| crystal | theory | d_min(C–Ru), adsorbate C to surface Ru [Å] | d_min(O–Ru), adsorbate O to surface Ru [Å] | longest C–C bond in the adsorbed species [Å] | maximum C-O bond length within the adsorbate [Å] |
|---|---|---|---|---|---|
| CH3C(O)CHC(CH2)O adsorbed on the Ru(10-15) surface | rev-vdW-DF2 | 2.16 | 2.02 | 1.49 | 1.33 |